CrFeSi₂ (P2₁)
functional: DFT-r2SCAN
volume per atom: 11.6 Å³ per atom

LaPt₃Sn (I4mm), Mössbauer signal from 119Sn nuclei
functional: DFT-r2SCAN
Sn isomer shift relative to CaSnO₃ or SnO₂: 1.61 mm/s
Sn Mössbauer ΔE_Q: 0.99 mm/s
principal EFG component V_zz at the Sn site: -11.9 ×10²¹ V/m²
electric field gradient asymmetry η at the tin nucleus: 0.00

ordered ScMg₀.₂₅Zn₀.₇₅ (P4/mmm)
functional: DFT-r2SCAN
bare plasma frequency ω_pl: 2.98 eV
rms electron group velocity at E_F: 2.89 ×10⁵ m/s
product of electrical resistivity ρ and carrier mean free path λ: 17.7 ×10⁻¹⁶ Ω m²
smallest intraband plasma frequency: 2.48 eV
largest intraband plasma frequency: 3.21 eV
resistivity × MFP along the best axis: 15.3 ×10⁻¹⁶ Ω m²

K₂Ba(CO₃)₂ (R3̄m)
functional: DFT-HSE06
computed bandgap energy: 5.04 eV